{"formula": "Ni2Fe3", "sg": "Immm", "xc": "MEAM (force field)", "volume [Å³/atom]": 11.6}